DFT results

adsorbed CH3Cl on Co(0001)
functional: rev-vdW-DF2
zero-point energy change on adsorption (ΔZPE): 0.02 eV
adsorbate net charge from Bader charge analysis: 0.01 e
adsorption-induced work function change at a coverage of one adsorbate per 0.85 nm²: -0.91 eV
largest harmonic frequency of the adsorbed species: 3084 1/cm

H2O adsorbed on Al/Sc-terminated Al3Sc(111)
functional: rev-vdW-DF2
zero-point energy change on adsorption (ΔZPE): 0.06 eV
adsorbate net charge from Bader charge analysis: -0.04 e
adsorption-induced work function change at a coverage of one adsorbate per 1.16 nm²: -0.45 eV
largest harmonic frequency of the adsorbed species: 3664 1/cm

Cl(ads) as an atomic adsorbate on Si-terminated NiSi2(111)
functional: rev-vdW-DF2
zero-point energy change on adsorption (ΔZPE): 0.03 eV
adsorbate net charge from Bader charge analysis: -0.72 e
adsorption-induced work function change at a coverage of one adsorbate per 1.15 nm²: 0.21 eV
largest harmonic frequency of the adsorbed species: 313 1/cm

N2 adsorbed on Si-terminated tetragonal WSi2(112)
functional: rev-vdW-DF2
zero-point energy change on adsorption (ΔZPE): 0.02 eV
adsorbate net charge from Bader charge analysis: -0.04 e
adsorption-induced work function change at a coverage of one adsorbate per 1.24 nm²: 0.00 eV
largest harmonic frequency of the adsorbed species: 2334 1/cm

SiI2/Ti5Si3(0001) with mixed Si/Ti termination
functional: rev-vdW-DF2
remark: the program warned about an electronic state; some starts fell apart, so it may be short-lived
zero-point energy change on adsorption (ΔZPE): 0.03 eV
adsorbate net charge from Bader charge analysis: -0.93 e
adsorption-induced work function change at a coverage of one adsorbate per 1.44 nm²: 0.15 eV
largest harmonic frequency of the adsorbed species: 330 1/cm

SiBr2Cl2 adsorbed on Mo/Si-terminated tetragonal MoSi2(110)
functional: rev-vdW-DF2
zero-point energy change on adsorption (ΔZPE): -0.02 eV
adsorbate net charge from Bader charge analysis: -0.85 e
adsorption-induced work function change at a coverage of one adsorbate per 1.25 nm²: 0.60 eV
largest harmonic frequency of the adsorbed species: 494 1/cm

O2 adsorbed on Al/Rh-terminated RhAl(110)
functional: rev-vdW-DF2
remark: some starts fell apart, so it may be short-lived
zero-point energy change on adsorption (ΔZPE): 0.03 eV
adsorbate net charge from Bader charge analysis: -1.43 e
adsorption-induced work function change at a coverage of one adsorbate per 1.01 nm²: 0.21 eV
largest harmonic frequency of the adsorbed species: 477 1/cm

N2/CoSi(100) with mixed Co/Si termination
functional: rev-vdW-DF2
zero-point energy change on adsorption (ΔZPE): 0.06 eV
adsorbate net charge from Bader charge analysis: -0.25 e
adsorption-induced work function change at a coverage of one adsorbate per 1.17 nm²: 0.16 eV
largest harmonic frequency of the adsorbed species: 2152 1/cm

MoF4 adsorbed on Mo(321)
functional: rev-vdW-DF2
remark: some starts fell apart, so it may be short-lived
zero-point energy change on adsorption (ΔZPE): 0.05 eV
adsorbate net charge from Bader charge analysis: -1.52 e
adsorption-induced work function change at a coverage of one adsorbate per 1.11 nm²: 0.28 eV
largest harmonic frequency of the adsorbed species: 482 1/cm

adsorbed HCl on Ni(111)
functional: rev-vdW-DF2
zero-point energy change on adsorption (ΔZPE): 0.02 eV
adsorbate net charge from Bader charge analysis: 0.03 e
adsorption-induced work function change at a coverage of one adsorbate per 0.85 nm²: -0.40 eV
largest harmonic frequency of the adsorbed species: 2654 1/cm

Ti(N(CH3)2)3Cp adsorbed on Si/Ti-terminated C54-TiSi2(131) (axes a < b < c)
functional: rev-vdW-DF2
remark: some starts fell apart, so it may be short-lived
zero-point energy change on adsorption (ΔZPE): 0 eV
adsorbate net charge from Bader charge analysis: -0.25 e
adsorption-induced work function change at a coverage of one adsorbate per 1.84 nm²: -0.93 eV
largest harmonic frequency of the adsorbed species: 3144 1/cm

adsorbed NH3 on Ru(0001)
functional: rev-vdW-DF2
zero-point energy change on adsorption (ΔZPE): 0.1 eV
adsorbate net charge from Bader charge analysis: 0.13 e
adsorption-induced work function change at a coverage of one adsorbate per 1.02 nm²: -0.84 eV
largest harmonic frequency of the adsorbed species: 3427 1/cm

N2 on MnP-type RhSi(011), Si-terminated, in the b < a < c axis setting
functional: rev-vdW-DF2
zero-point energy change on adsorption (ΔZPE): 0.02 eV
adsorbate net charge from Bader charge analysis: -0.03 e
adsorption-induced work function change at a coverage of one adsorbate per 1.58 nm²: -0.02 eV
largest harmonic frequency of the adsorbed species: 2345 1/cm

HCl/CoAl(110) with mixed Al/Co termination
functional: rev-vdW-DF2
zero-point energy change on adsorption (ΔZPE): 0.01 eV
adsorbate net charge from Bader charge analysis: -0.12 e
adsorption-induced work function change at a coverage of one adsorbate per 0.91 nm²: 0.46 eV
largest harmonic frequency of the adsorbed species: 2284 1/cm

NHNH adsorbed on Rh(111)
functional: rev-vdW-DF2
zero-point energy change on adsorption (ΔZPE): 0.05 eV
adsorbate net charge from Bader charge analysis: -0.33 e
adsorption-induced work function change at a coverage of one adsorbate per 1.01 nm²: -0.77 eV
largest harmonic frequency of the adsorbed species: 3309 1/cm

Al(C2H5)Cl2(ads) on RuAl(100) with Al termination
functional: rev-vdW-DF2
zero-point energy change on adsorption (ΔZPE): 0 eV
adsorbate net charge from Bader charge analysis: -0.45 e
adsorption-induced work function change at a coverage of one adsorbate per 1.07 nm²: 0.55 eV
largest harmonic frequency of the adsorbed species: 2982 1/cm